DFT results

At the r²SCAN level, tetragonal F1 S1 Tb1 in P4/nmm shows a lattice thermal conductivity along the most conductive direction at 300 K (BTE, r2SCAN) of 5.65 W/m-K.
At the r²SCAN level, Ba2BiTaO6 in C2/m shows an ε(0) of 107.5.
According to r²SCAN, orthorhombic calcium hafnate has a formation enthalpy of -3.65 eV atom⁻¹. Experiment gives CaHfO3 (Pnma) a formation enthalpy of -433 kcal/mol, or -3.755 eV/atom (298 K).
At the r2SCAN+U with independent particles and r2SCAN+U's gap, at long wavelengths level, triclinic Fe9 O10 in P-1 shows a zero-frequency birefringence at the independent-particle level of 0.241 and a n(0) (IPA) of 2.40.